hexagonal WC (space group P-6m2) | r²SCAN + spin-orbit coupling (remark: not checked against measurements) | ρ₀λ product along a (constant mean free path approximation) 30.3 ×10⁻¹⁶ Ω m² | ρλ along the c axis at constant λ 34.3 ×10⁻¹⁶ Ω m² | directionally averaged resistivity–mean free path product, constant-λ approximation 31.6 ×10⁻¹⁶ Ω m²
Cu3Au-type Pd3Sn, geometry optimized at the r²SCAN level | HSE06 | ρ₀ × λ, isotropic constant electron mean free path 36.4 ×10⁻¹⁶ Ω m²
orthorhombic Ti-Rh compound Ti3Rh5 (space group Pbam), r2SCAN cell and atomic positions, with b > a > c | r²SCAN | ρ₀λ product along a (constant mean free path approximation) 22.7 ×10⁻¹⁶ Ω m² | ρ₀λ product along b (constant mean free path approximation) 15.4 ×10⁻¹⁶ Ω m² | ρλ along the c axis at constant λ 18.5 ×10⁻¹⁶ Ω m² | ρ·λ (constant-MFP model, with ρ taken as 3/Tr σ) 18.4 ×10⁻¹⁶ Ω m²
trigonal Ni-In compound Ni2In3 (space group P-3m1) | LAK (remark: not checked against measurements) | ρ₀λ product along a (constant mean free path approximation) 13.5 ×10⁻¹⁶ Ω m² | ρλ along the c axis at constant λ 21.2 ×10⁻¹⁶ Ω m² | directionally averaged resistivity–mean free path product, constant-λ approximation 15.3 ×10⁻¹⁶ Ω m²
Lu4B3C4 (space group P-1), r2SCAN structure, axes a < b < c | r²SCAN | ρ·λ (constant-MFP model, with ρ taken as 3/Tr σ) 24.9 ×10⁻¹⁶ Ω m²
In (space group I4/mmm) | r²SCAN (remark: not checked against measurements) | ρ₀λ product along a (constant mean free path approximation) 7.54 ×10⁻¹⁶ Ω m² | ρλ along the c axis at constant λ 7.09 ×10⁻¹⁶ Ω m² | directionally averaged resistivity–mean free path product, constant-λ approximation 7.39 ×10⁻¹⁶ Ω m²
hexagonal Y-Mg-Al compound YMgAl (space group P-62m), geometry optimized at the r²SCAN level | PBEsol | ρ₀λ product along a (constant mean free path approximation) 91.0 ×10⁻¹⁶ Ω m² | ρλ along the c axis at constant λ 41.3 ×10⁻¹⁶ Ω m² | ρ·λ (constant-MFP model, with ρ taken as 3/Tr σ) 65.0 ×10⁻¹⁶ Ω m²
CeMg2Si2-type BaPd2As2, geometry optimized at the r²SCAN level | r²SCAN | ρ₀λ product along a (constant mean free path approximation) 19.0 ×10⁻¹⁶ Ω m² | ρλ along the c axis at constant λ 35.0 ×10⁻¹⁶ Ω m² | ρ·λ (constant-MFP model, with ρ taken as 3/Tr σ) 22.4 ×10⁻¹⁶ Ω m²
rhombohedral YMo6Se8 (yttrium molybdenum selenide) (space group R-3), geometry optimized at the r²SCAN level | r²SCAN | ρ₀λ product along a (constant mean free path approximation) 111 ×10⁻¹⁶ Ω m² | ρλ along the c axis at constant λ 25.4 ×10⁻¹⁶ Ω m² | ρ·λ (constant-MFP model, with ρ taken as 3/Tr σ) 52.3 ×10⁻¹⁶ Ω m²
cubic Lu-Pb compound LuPb3 (space group Pm-3m), geometry optimized at the r²SCAN level | r²SCAN + spin-orbit coupling | ρ₀ × λ, isotropic constant electron mean free path 14.1 ×10⁻¹⁶ Ω m²
orthorhombic Al-Re compound Al6Re (space group Cmcm) | RPBE (remark: not checked against measurements) | ρ₀λ product along a (constant mean free path approximation) 55.8 ×10⁻¹⁶ Ω m² | ρ₀λ product along b (constant mean free path approximation) 26.5 ×10⁻¹⁶ Ω m² | ρλ along the c axis at constant λ 22.4 ×10⁻¹⁶ Ω m² | directionally averaged resistivity–mean free path product, constant-λ approximation 29.9 ×10⁻¹⁶ Ω m²
LuNi4Sn (space group F-43m), r2SCAN structure | LAK | ρ₀ × λ, isotropic constant electron mean free path 15.3 ×10⁻¹⁶ Ω m²
L12 LuGa3, geometry optimized at the r²SCAN level | HSE06 | ρ₀ × λ, isotropic constant electron mean free path 9.11 ×10⁻¹⁶ Ω m²
beta-Pd2As, geometry optimized at the r²SCAN level | r²SCAN + spin-orbit coupling | ρ₀λ product along a (constant mean free path approximation) 14.3 ×10⁻¹⁶ Ω m² | ρλ along the c axis at constant λ 16.6 ×10⁻¹⁶ Ω m² | ρ·λ (constant-MFP model, with ρ taken as 3/Tr σ) 15.0 ×10⁻¹⁶ Ω m²
CsCl-type LaAg, geometry optimized at the r²SCAN level | PBEsol (remark: the lattice has imaginary phonons at 295 K in one or more functionals) | ρ₀ × λ, isotropic constant electron mean free path 11.0 ×10⁻¹⁶ Ω m²
orthorhombic TaOsTe4 (tantalum osmium telluride) (space group Pmn21), relaxed using the r2SCAN functional, a the shortest axis and c the longest | r²SCAN + spin-orbit coupling (remark: without dispersion, so weakly bound layers or chains may lie too far apart) | ρ₀λ product along a (constant mean free path approximation) 26.2 ×10⁻¹⁶ Ω m² | ρ₀λ product along b (constant mean free path approximation) 136 ×10⁻¹⁶ Ω m² | ρλ along the c axis at constant λ 343 ×10⁻¹⁶ Ω m² | ρ·λ (constant-MFP model, with ρ taken as 3/Tr σ) 61.9 ×10⁻¹⁶ Ω m²
L12 HfRh3 | r²SCAN + spin-orbit coupling (remark: not checked against measurements) | ρ₀ × λ, isotropic constant electron mean free path 7.49 ×10⁻¹⁶ Ω m²
orthorhombic La-Pt compound LaPt (space group Cmcm) | r²SCAN + spin-orbit coupling (remark: not checked against measurements) | ρ₀λ product along a (constant mean free path approximation) 11.8 ×10⁻¹⁶ Ω m² | ρ₀λ product along b (constant mean free path approximation) 20.1 ×10⁻¹⁶ Ω m² | ρλ along the c axis at constant λ 9.32 ×10⁻¹⁶ Ω m² | directionally averaged resistivity–mean free path product, constant-λ approximation 12.4 ×10⁻¹⁶ Ω m²
hexagonal Zr3Cu4Si2 (zirconium copper silicide) (space group P-62m), geometry optimized at the r²SCAN level | HSE06 | ρ₀λ product along a (constant mean free path approximation) 32.6 ×10⁻¹⁶ Ω m² | ρλ along the c axis at constant λ 29.1 ×10⁻¹⁶ Ω m² | ρ·λ (constant-MFP model, with ρ taken as 3/Tr σ) 31.3 ×10⁻¹⁶ Ω m²
cubic Mg-Ag-In compound MgAg2In (space group Fm-3m) | TASK (remark: not checked against measurements; the lattice has imaginary phonons at 295 K in one or more functionals) | ρ₀ × λ, isotropic constant electron mean free path 12.2 ×10⁻¹⁶ Ω m²
orthorhombic Ba-Pt-Cd compound BaPtCd2 (space group Cmcm), r²SCAN geometry, a < c < b setting | PBEsol | ρ₀λ product along a (constant mean free path approximation) 15.7 ×10⁻¹⁶ Ω m² | ρ₀λ product along b (constant mean free path approximation) 30.6 ×10⁻¹⁶ Ω m² | ρλ along the c axis at constant λ 17.4 ×10⁻¹⁶ Ω m² | ρ·λ (constant-MFP model, with ρ taken as 3/Tr σ) 19.5 ×10⁻¹⁶ Ω m²
cubic CdPd3O4 (cadmium palladium oxide) (space group Pm-3n), geometry optimized at the r²SCAN level | r²SCAN (remark: it has a gap, or nearly one, in some functional, so may be no metal) | ρ₀ × λ, isotropic constant electron mean free path 101 ×10⁻¹⁶ Ω m²
YPtGe (space group Pnma), r2SCAN structure, axes b < a < c | HSE06 | ρ₀λ product along a (constant mean free path approximation) 20.9 ×10⁻¹⁶ Ω m² | ρ₀λ product along b (constant mean free path approximation) 12.1 ×10⁻¹⁶ Ω m² | ρλ along the c axis at constant λ 25.7 ×10⁻¹⁶ Ω m² | ρ·λ (constant-MFP model, with ρ taken as 3/Tr σ) 17.7 ×10⁻¹⁶ Ω m²
rock-salt TiN (space group Fm-3m) | PBEsol (remark: not checked against measurements) | ρ₀ × λ, isotropic constant electron mean free path 5.95 ×10⁻¹⁶ Ω m²
cubic Li-Au-Ga compound Li2AuGa (space group F-43m), geometry optimized at the r²SCAN level | PBEsol | ρ₀ × λ, isotropic constant electron mean free path 8.98 ×10⁻¹⁶ Ω m²
ScRhGe (space group P-62m), r2SCAN structure | PBEsol | ρ₀λ product along a (constant mean free path approximation) 66.4 ×10⁻¹⁶ Ω m² | ρλ along the c axis at constant λ 6.69 ×10⁻¹⁶ Ω m² | ρ·λ (constant-MFP model, with ρ taken as 3/Tr σ) 16.7 ×10⁻¹⁶ Ω m²
tetragonal Mg2TiIr5B2 (magnesium titanium iridium boride) (space group P4/mbm), geometry optimized at the r²SCAN level | PBEsol | ρ₀λ product along a (constant mean free path approximation) 29.8 ×10⁻¹⁶ Ω m² | ρλ along the c axis at constant λ 13.8 ×10⁻¹⁶ Ω m² | ρ·λ (constant-MFP model, with ρ taken as 3/Tr σ) 21.5 ×10⁻¹⁶ Ω m²
tetragonal SrPd2As2 (strontium palladium arsenide) (space group I4/mmm), geometry optimized at the r²SCAN level | PBEsol | ρ₀λ product along a (constant mean free path approximation) 18.1 ×10⁻¹⁶ Ω m² | ρλ along the c axis at constant λ 10.7 ×10⁻¹⁶ Ω m² | ρ·λ (constant-MFP model, with ρ taken as 3/Tr σ) 14.7 ×10⁻¹⁶ Ω m²
hexagonal LaRh3Si2 (lanthanum rhodium silicide) (space group P6/mmm), geometry optimized at the r²SCAN level | r²SCAN | ρ₀λ product along a (constant mean free path approximation) 41.3 ×10⁻¹⁶ Ω m² | ρλ along the c axis at constant λ 8.29 ×10⁻¹⁶ Ω m² | ρ·λ (constant-MFP model, with ρ taken as 3/Tr σ) 17.7 ×10⁻¹⁶ Ω m²
D019 MgCd3 (space group P63/mmc), r2SCAN structure | HSE06 | ρ₀λ product along a (constant mean free path approximation) 13.8 ×10⁻¹⁶ Ω m² | ρλ along the c axis at constant λ 13.3 ×10⁻¹⁶ Ω m² | ρ·λ (constant-MFP model, with ρ taken as 3/Tr σ) 13.6 ×10⁻¹⁶ Ω m²
rhombohedral BaNi12B6 (barium nickel boride) (space group R-3m), geometry optimized at the r²SCAN level | LAK | ρ₀λ product along a (constant mean free path approximation) 14.6 ×10⁻¹⁶ Ω m² | ρλ along the c axis at constant λ 18.8 ×10⁻¹⁶ Ω m² | ρ·λ (constant-MFP model, with ρ taken as 3/Tr σ) 15.8 ×10⁻¹⁶ Ω m²
antiperovskite La3InN, geometry optimized at the r²SCAN level | r²SCAN (remark: without dispersion, so weakly bound layers or chains may lie too far apart) | ρ₀ × λ, isotropic constant electron mean free path 24.7 ×10⁻¹⁶ Ω m²